(11-20)-oriented In₅P₂As₃ surface [R3m, #160], 4.2 Å thin film by PET-MAD-S 1.6 (machine-learned potential) → surface energy σ 0.5 J m-2
(0001)-oriented ilmenite-type TiZnO₃ surface [R-3, #148], 13.8 Å thin film by r²SCAN (remark: doubtful: it includes the strain energy of another functional's geometry) → surface energy σ 0.7 J m-2
(11-20)-oriented MgSiN₂ surface [R-3m, #166], 5.7 Å thin film by r2SCAN+rVV10 (remark: doubtful: it includes the strain energy of another functional's geometry) → surface energy σ 2.2 J m-2
(1 0 0)-oriented AlGa surface [Aem2, #39], 4.6 Å thin film by LDA → surface energy σ 0.9 J m-2
(11-20)-oriented TaLi₂SbO₆ surface [R-3, #148], 5.2 Å thin film by r²SCAN → surface energy σ 1.2 J m-2
(0 1 0)-oriented Mo₂W surface [C2/m, #12], 8.9 Å thin film by GGA-PBEsol → surface energy σ 3.3 J m-2
(1 0 0)-oriented Al₃Ga surface [P2₁/m, #11], 6.6 Å thin film by PBEsol+D3(BJ) (remark: doubtful: it includes the strain energy of another functional's geometry) → surface energy σ 1.2 J m-2
(1 1 0)-oriented chalcopyrite CdGeAs₂ surface, 8.4 Å thin film by PBEsol+D3(BJ) (remark: doubtful: it includes the strain energy of another functional's geometry) → surface energy σ 0.9 J m-2
ZrTiO4 [Pmma], (100) surface, 5.8 Å film by SevenNet-0 (machine-learned potential) → surface energy σ 0.7 J m-2
In [I4/mmm], (001) surface, 9.1 Å film by LDA (remark: doubtful: it includes the strain energy of another functional's geometry) → surface energy σ 0.6 J m-2 [expt.: In (I4/mmm): mean surface energy 0.63 J/m² (generally measured just below the melting point)]
(1 0 1)-oriented NiRuSi₄ surface [P4/mmm, #123], 6.4 Å thin film by GGA-PBE (remark: doubtful: it includes the strain energy of another functional's geometry) → surface energy σ 1.1 J m-2
(1 0 0)-oriented Pt₂GeSi surface [Pmn2₁, #31], 5.4 Å thin film by PET-OMAD-S (machine-learned potential) → surface energy σ 1.5 J m-2
(1 0 0)-oriented WTa surface [P2/m, #10], 6.6 Å thin film by SevenNet-0 (machine-learned potential) → surface energy σ 3.5 J m-2
(0 1 0)-oriented Mg₂SrBa surface [Cm, #8], 4.1 Å thin film by GGA-PBE → surface energy σ 0.5 J m-2
(1 1 0)-oriented NiPtFe₂ surface [Pmmm, #47], 4.2 Å thin film by PET-OMat-S (machine-learned potential) → surface energy σ 1.8 J m-2
(0 0 1)-oriented SnGeO₄ surface [P2₁/c, #14], 7.4 Å thin film by PBE+D3(BJ) (remark: doubtful: it includes the strain energy of another functional's geometry) → surface energy σ 1.6 J m-2
(0 1 0)-oriented Sn₂Ni₃Ag₂ surface [Cm, #8], 8.0 Å thin film by r2SCAN+rVV10 (remark: doubtful: it includes the strain energy of another functional's geometry) → surface energy σ 1.4 J m-2
In2GaP3 [Imm2], (010) surface, 18.2 Å film by LDA → surface energy σ 0.8 J m-2
MoGeSi [I4mm], (110) surface, 11.5 Å film by LDA → surface energy σ 2.3 J m-2
(0 1 0)-oriented GeSiO₄ surface [Cmmm, #65], 15.3 Å thin film by LDA (remark: doubtful: it includes the strain energy of another functional's geometry) → surface energy σ 1.4 J m-2
TaNbC2 [P-6m2], (11-20) surface, 5.6 Å film by revPBE (remark: doubtful: it includes the strain energy of another functional's geometry) → surface energy σ 1.9 J m-2
C49 TiSi2 [Cmcm], (001) surface, 7.1 Å film by LDA → surface energy σ 2.0 J m-2
(0 0 1)-oriented CoRuSi₂ surface [P2₁, #4], 13.7 Å thin film by r²SCAN (remark: doubtful: it includes the strain energy of another functional's geometry) → surface energy σ 2.2 J m-2
(1 1 0)-oriented B2 AlRu surface [Pm-3m, #221], 8.4 Å thin film by WC (remark: doubtful: it includes the strain energy of another functional's geometry) → surface energy σ 2.5 J m-2
(0 0 1)-oriented pseudobrookite Ti₂MgO₅ surface, 15.2 Å thin film by GGA-PBE → surface energy σ 1.1 J m-2
(1 0 0)-oriented Al₃As₂Sb surface [I-4m2, #119], 4.2 Å thin film by rSCAN (remark: doubtful: it includes the strain energy of another functional's geometry) → surface energy σ 0.6 J m-2
(11-20)-oriented Ni₂PdPtSi₂ surface [P3m1, #156], 5.8 Å thin film by r²SCAN (remark: doubtful: it includes the strain energy of another functional's geometry) → surface energy σ 1.6 J m-2
(1 1 0)-oriented SnAgLi₂ surface [Fm-3m, #225], 9.2 Å thin film by PET-OMat-S (machine-learned potential) → surface energy σ 0.5 J m-2
(11-20)-oriented NiTiSi₄ surface [R-3m, #166], 5.5 Å thin film by SevenNet-l3i5 (machine-learned potential) → surface energy σ 1.5 J m-2
(0 1 0)-oriented BiNaS₂ surface [Fdd2, #43], 8.8 Å thin film by GGA-PBE → surface energy σ 0.2 J m-2
HfZrO4 [I41/a], (110) surface, 5.4 Å film by MACE-MPA-0 (machine-learned potential) → surface energy σ 1.5 J m-2
(1 0 1)-oriented CuAl2-type FeZr₂ surface, 8.3 Å thin film by r²SCAN → surface energy σ 1.9 J m-2